Calculated properties

LiAlPI (P63mc), +2% biaxial strain in the (0001) plane / GGA-PBEsol / V/N: 27 A^3/atom